Calculated properties

HfPdGe (space group Pnma) by r²SCAN → mass density 11.81 g/cm³, energy relative to competing phases -127 meV per atom, cohesive energy 5.64 eV/atom, density of states at the Fermi level 0.05 per eV per atom
InGeSi (space group P2/m) by r²SCAN → mass density 5.12 g/cm³, cohesive energy 3.62 eV/atom, density of states at the Fermi level 0.17 per eV per atom
ScCr$_{2}$As$_{2}$ (space group I4/mmm) by r2SCAN+rVV10 → mass density 5.84 g/cm³, energy relative to competing phases 308 meV per atom, cohesive energy 4.07 eV/atom, density of states at the Fermi level 0.53 per eV per atom
YIrB (space group I4$_{1}$md) by r²SCAN → mass density 9.89 g/cm³, energy relative to competing phases 89 meV per atom, cohesive energy 6.55 eV/atom, density of states at the Fermi level 0.58 per eV per atom
Fe$_{2}$O(AsO$_{4}$) (space group Pnma) by r2SCAN+U → mass density 4.55 g/cm³, energy relative to competing phases 19 meV per atom
Ag5BiSeS3 (space group P21) by r2SCAN+rVV10 → mass density 7.38 g/cm³, energy relative to competing phases 17 meV per atom, cohesive energy 3.22 eV/atom
sudburyite (PdSb) by r2SCAN+rVV10 → mass density 9.31 g/cm³, cohesive energy 4.05 eV/atom, density of states at the Fermi level 0.399 per eV per atom; vs measured: density 9.41 g/cm³ (sudburyite, calculated from X-ray cell)
La2TcC2 (space group Pnma) by r²SCAN → mass density 6.88 g/cm³, energy relative to competing phases -13 meV per atom, cohesive energy 6.21 eV/atom, density of states at the Fermi level 0.38 per eV per atom
LiCoRuO$_{4}$ (space group Imma) by r²SCAN → mass density 5.40 g/cm³, energy relative to competing phases 105 meV per atom, cohesive energy 4.83 eV/atom, density of states at the Fermi level 0.31 per eV per atom
ordered Sb$_{2}$Se$_{2.5}$S$_{0.5}$ (space group P2$_{1}$/m) by r2SCAN+rVV10 → mass density 5.60 g/cm³, energy relative to competing phases 3 meV per atom, cohesive energy 3.07 eV/atom
alluaudite Na$_{2}$MnFe$_{2}$(PO$_{4}$)$_{3}$ by r2SCAN+U → mass density 3.72 g/cm³, energy relative to competing phases -3 meV per atom
MgZnBeS$_{3}$ (space group Cm) by r2SCAN+rVV10 → mass density 3.17 g/cm³, energy relative to competing phases 29 meV per atom, cohesive energy 4.04 eV/atom